compound  space group  system  theory  remark  result  experiment
K2NaRhH6  P-3m1  Ca_K, on 1 of 12 sublattice sites  HSE06  -  calculated largest Eg near the Fermi energy 3.954 eV; calculated highest occupied to lowest unoccupied eigenvalue gap 0.000 eV  -
W3MoS3Te5  P1  neutral Vac_S (site 3 of 3), 24-atom simulation cell  r²SCAN+rVV10  -  calculated largest Eg near the Fermi energy 0.226 eV; calculated highest occupied to lowest unoccupied eigenvalue gap 0.226 eV  -
CdHg2SeTe2  I-4m2  -  HSE06  -  calculated largest Eg near the Fermi energy 0.340 eV; calculated highest occupied to lowest unoccupied eigenvalue gap 0.340 eV  -
NiSe2O5  C2/c  Fe substituting for Ni, 1 in 4  HISS  doubtful  calculated largest Eg near the Fermi energy 4.388 eV  -
Na2CaZn2O4  C2/m  -  HISS  -  calculated largest Eg near the Fermi energy 4.221 eV; calculated highest occupied to lowest unoccupied eigenvalue gap 4.221 eV  -
BaSnO3  Imma  Sr substituting for Ba, 1 in 6  TASK  -  calculated largest Eg near the Fermi energy 2.624 eV; calculated highest occupied to lowest unoccupied eigenvalue gap 2.624 eV  undoped BaSnO3 (perovskite, Pm-3m): band gap = 3.1 eV
La2CdZnAs2O2  P-4m2  Se_O (site 1 of 2), on 1 of 16 sublattice sites  GW (G0W0 from r²SCAN)  -  calculated largest Eg near the Fermi energy 1.659 eV; calculated highest occupied to lowest unoccupied eigenvalue gap 1.659 eV  -
LiZn2GaO4  I-42m  -  GW (G0W0 from r²SCAN)  -  calculated largest Eg near the Fermi energy 3.885 eV; calculated highest occupied to lowest unoccupied eigenvalue gap 3.885 eV  -
Ti2Sn2S5Se3  Cm  -  HSEsol  -  calculated largest Eg near the Fermi energy 0.503 eV; calculated highest occupied to lowest unoccupied eigenvalue gap 0.503 eV  -
RbLiCl2  P4/nmm  -  r²SCAN+rVV10+SOC  -  calculated largest Eg near the Fermi energy 5.662 eV; calculated highest occupied to lowest unoccupied eigenvalue gap 5.662 eV  -
YAlGe2O7  C2  -  HSE06  -  calculated largest Eg near the Fermi energy 5.610 eV; calculated highest occupied to lowest unoccupied eigenvalue gap 5.610 eV  -
YSc4In2N7  C2/m  -  DD-r²SCANH  -  calculated largest Eg near the Fermi energy 2.036 eV; calculated highest occupied to lowest unoccupied eigenvalue gap 2.036 eV  -